Calculated properties

- breakdown of Al(CH3)Cl2 already adsorbed on nickel (111) into AlCl2* and CH3*: RPBE//rev-vdW-DF2 (remark: this method puts whole depositions too far uphill; a bond is so stretched that an adsorbate may be little more than its pieces) ΔE_rxn (species adsorbed separately) -0.07 eV
- alpha-Al2O3 (R-3c), interstitial Cu, charge +2, spin 1/2, about Ci symmetry, nucleus: Al with 6 O at 1.81 to 1.99 Å and 1 Cu at 2.25 Å, 2.25 Å from the atom with the most spin, mean of 2 alike: PBEsol on HSE06 geometries (remark: the isotropic part lacks core polarization) isotropic hyperfine parameter a for ²⁷Al -5.53 MHz, ²⁷Al anisotropic hyperfine constant b (A∥ = a + 2b) 0.77 MHz